| compound | space group | method | result |
|---|---|---|---|
| Cs2YCd3F12 | R-3m | r2SCAN meta-GGA | principal component of the electric field gradient at the cadmium site 4.36 ×10²¹ V/m²; Cd-site field-gradient asymmetry parameter 0.30 |
| CaIrSn | Pnma | r2SCAN meta-GGA | principal component of the electric field gradient at the calcium site 1.47 ×10²¹ V/m²; Ca-site field-gradient asymmetry parameter 0.34; magnitude of the Ca quadrupole coupling constant 1.45 MHz; highest Ca NQR frequency 0.308 MHz; principal component of the electric field gradient at the tin site 10.3 ×10²¹ V/m²; Sn-site field-gradient asymmetry parameter 0.62 |
| triclinic AgSeO4 | No. 2 | r2SCAN meta-GGA | principal component of the electric field gradient at the selenium site -0.87 ×10²¹ V/m²; Se-site field-gradient asymmetry parameter 0.66 |
| ammonium dithiocarbamate | Pca2$_1$ | r²SCAN+rVV10 | principal component of the electric field gradient at the carbon site 3.21 ×10²¹ V/m²; C-site field-gradient asymmetry parameter 0.15 |
| TlGdMnS$_3$ | Cmcm | r²SCAN+rVV10 | principal component of the electric field gradient at the thallium site 3.53 ×10²¹ V/m²; Tl-site field-gradient asymmetry parameter 0.37; principal component of the electric field gradient at the gadolinium site 8.97 ×10²¹ V/m²; Gd-site field-gradient asymmetry parameter 0.44; magnitude of the Gd quadrupole coupling constant 275 MHz; highest Gd NQR frequency 142 MHz |
| K$_2$CeSbSe$_4$ | P2/m | r²SCAN+rVV10 | principal component of the electric field gradient at the antimony site -2.11 ×10²¹ V/m²; Sb-site field-gradient asymmetry parameter 0.89; magnitude of the Sb quadrupole coupling constant 27.7 MHz; highest Sb NQR frequency 7.45 MHz |
| PtInAl | Pnma | r2SCAN meta-GGA | principal component of the electric field gradient at the indium site 3.91 ×10²¹ V/m²; In-site field-gradient asymmetry parameter 0.78; magnitude of the In quadrupole coupling constant 73.0 MHz; highest In NQR frequency 11.5 MHz; principal component of the electric field gradient at the aluminum site -0.51 ×10²¹ V/m²; Al-site field-gradient asymmetry parameter 0.97 |
| Li$_2$Nb$_4$O$_{11}$ | C2/m | r²SCAN+rVV10 | principal component of the electric field gradient at the lithium site 0.144 ×10²¹ V/m²; Li-site field-gradient asymmetry parameter 0.13; magnitude of the Li quadrupole coupling constant 0.139 MHz; highest Li NQR frequency 0.070 MHz |